Calculated properties

crystal; system; functional; remark; electrostatic potential difference at 2 V/nm (above minus below, excluding the applied field's own drop) [mV]
a bilayer of α-In2Se3 (fourfold side up) on α-In2Se3 (fourfold side down) in AbBcA BaCcB stacking; sites lettered from the bottom, anions in capitals, in an applied vertical field D/ε0, positive upward, atoms held fixed, steps are vacuum above minus below, without the applied field's own drop; rev-vdW-DF2; not checked against measurements; 3527.4
3-layer stack of BN in Ab Bc Ab stacking; sites labeled bottom to top, uppercase for anions, external vertical field D/ε0, upward taken as positive, frozen geometry, potential in the vacuum above minus that below, external linear potential removed; LDA; not checked against measurements; 1249.7
an antiparallel bilayer of MoSe2 on WSe2 in AbA CbC stacking; sites lettered from the bottom, anions in capitals, strained to a common lattice, in an applied vertical field D/ε0, positive upward, atoms held fixed, steps are vacuum above minus below, without the applied field's own drop; rev-vdW-DF2; not checked against measurements; 2234.7
3-layer stack of H-MoTe2 in AbA BcB AbA stacking; sites labeled bottom to top, uppercase for anions, external vertical field D/ε0, upward taken as positive, frozen geometry, potential in the vacuum above minus that below, external linear potential removed; LDA; not checked against measurements; 3798.0
MoS₂ (3 layers, stacked AbA BcB CaC); sites labeled bottom to top, uppercase for anions, external vertical field D/ε0, upward taken as positive, frozen geometry, potential in the vacuum above minus that below, external linear potential removed; rev-vdW-DF2; not checked against measurements; 3009.1
α-In2Se3-type monolayer of Ga2S3 in its polar form; the polar form is taken with its fourfold metal below and sixfold above, in an applied vertical field D/ε0, positive upward, atoms held fixed, steps are vacuum above minus below, without the applied field's own drop; PBEsol; not checked against measurements; 18.7
R-type (parallel) bilayer GaS with the stacking sequence AbbA BccB; sites labeled bottom to top, uppercase for anions, external vertical field D/ε0, upward taken as positive, frozen geometry, potential in the vacuum above minus that below, external linear potential removed; rev-vdW-DF2; not checked against measurements; 2536.5
a 3-layer stack of InSe in AbbA BccB CaaC stacking; sites lettered from the bottom, anions in capitals, in an applied vertical field D/ε0, positive upward, atoms held fixed, steps are vacuum above minus below, without the applied field's own drop; rev-vdW-DF2; not checked against measurements; 4466.5
anti-aligned HfS₂ bilayer in the AbC AcB registry; sites labeled bottom to top, uppercase for anions, external vertical field D/ε0, upward taken as positive, frozen geometry, potential in the vacuum above minus that below, external linear potential removed; rev-vdW-DF2; not checked against measurements; 1952.8
a 4-layer stack of WSe2 in AbA BcB CaC AbA stacking; sites lettered from the bottom, anions in capitals, in an applied vertical field D/ε0, positive upward, atoms held fixed, steps are vacuum above minus below, without the applied field's own drop; rev-vdW-DF2; not checked against measurements; 4376.9
a parallel bilayer of GaSe in AbbA BccB stacking; sites lettered from the bottom, anions in capitals, in an applied vertical field D/ε0, positive upward, atoms held fixed, steps are vacuum above minus below, without the applied field's own drop; LDA; not checked against measurements; 2670.2